Simulation summary

Formula; Symmetry; System; Functional; Remark; Result
FrScSe₂; No. 194; (11-20) face, 4.0 Å slab; r²SCAN; -; surface energy 0.2 J/m^2
Co₃₅Sb; No. 187; -; PBEsol+DMFT; -; "largest paramagnetic-state d-shell local moment at long times 0.755 μ_B; max. d-shell μ_inst 1.623 μ_B"
Au₈SnZn₂; No. 12; -; r²SCAN; -; shortest interatomic distance d_min 2.663 angstrom
CoGdSi₃; No. 107; (100) face, 8.1 Å slab; HSE06; -; "density of electronic states g(E) within roughly 0.2 eV on either side of the Fermi level 0.218 states/eV per atom; spin polarization ratio near the Fermi energy -13.67 %; largest single-site spin moment (m_max) 7.086 μ_B"
PdPt₆Ru; No. 123; Co(Pd) defect, 1-in-4 replacement; r²SCAN; -; "a-axis lattice constant 3.917 angstrom; unit-cell edge length c 7.796 angstrom; mean distance between the dopant and its 12 nearest neighbours 2.747 angstrom"
Al₅W; No. 182; Re(W) defect, 25% Re-doped; r²SCAN+SOC; -; density of electronic states g(E) within roughly 0.4 eV on either side of the Fermi level 0.198 states/eV per atom
GaIrTiZn; No. 216; -; MACE-MPA-0 (machine-learned potential); doubtful: the cell is unstable against strain in DFT; "elastic stiffness constant C11 172.4 GPa; elastic stiffness constant C12 178.0 GPa; elastic stiffness constant C44 79.76 GPa"
Al₈Mo₂Nb; -; (100) surface slab, about 14 Å thick, orientation given in the ordered crystal's axes, with titanium in place of the outermost aluminum; PBEsol; -; WF 3.8 eV
IO₃Tl; No. 160; neutral V(I) defect, 45-atom supercell; PBE0; -; "calculated occupied-unoccupied gap 2.919 eV; net spin magnetisation per cell 1 μ_B; largest single-site spin moment (m_max) 0.336 μ_B"
Mo₂Zn; -; (10-10) surface slab, ~12 Å slab cut parallel to {211} of the cubic parent structure, with Nb occupying the outermost Mo sites; HSE06; -; calculated band gap Eg 0.0 eV
Cd3HgO4; Pmn21; (110) surface, 9.6 Å film; LDA; -; calculated Eg (direct) 0.496 eV
S₃SbY; No. 11; -; PET-OMAD-S (machine-learned potential); without LO-TO splitting; maximum zone-center phonon frequency (no LO-TO splitting) 326 cm^-1
Cd₂Se₃Zn; No. 44; (010) face, 6.3 Å slab; LDA; -; ionization potential 5.6 eV
SnW₈; No. 139; -; PBEsol; -; volume per atom 16 Å^3/atom
C₂MnY; No. 194; Ge(C) defect, 1-in-16 replacement; SCAN+rVV10; -; "density of electronic states g(E) within roughly 0.4 eV on either side of the Fermi level 0.349 states/eV per atom; spin polarization ratio near the Fermi energy 12.56 %; net spin magnetisation per cell 20.13 μ_B; largest single-site spin moment (m_max) 3.040 μ_B"
Ir₂NiO₆; No. 136; (001) face, 4.6 Å slab; PBEsol; doubtful; "density of electronic states g(E) within roughly 0.2 eV on either side of the Fermi level 0.861 states/eV per atom; spin polarization ratio near the Fermi energy 60.80 %; largest single-site spin moment (m_max) 0.559 μ_B"